- amorphous In-Zn-O with In:Zn = 1:2, Zn atom (bonded to 5 O at 1.96 to 2.49 Å), defect-free, melt-quenched sample 3: r²SCAN with semicore states (remark: such values missed their lab check; a learned potential made the glass) zinc-67 quadrupolar coupling C_Q -11.9 MHz